When an O atom (bonded to 1 Ga and 2 Zn; 1.71 Å from the defect) at interstitial H (charge -1; as a hydroxyl; nearest metals Zn at 2.4 Å, Zn at 2.4 Å, Zn at 2.4 Å, Zn at 2.7 Å and Ga at 2.9 Å) in gallium zinc oxide (amorphous, 1 Ga per 2 Zn) is calculated with HSE06 on r2SCAN geometries (remark: such values missed their lab check; a learned potential made the glass; it may ionize in a larger cell; metals trap two of the electrons, and in HSE06 such forms are almost never as stable as charge +1; includes a lasting rearrangement of the glass), the ¹⁷O NMR quadrupolar coupling parameter C_Q is 3.37 MHz.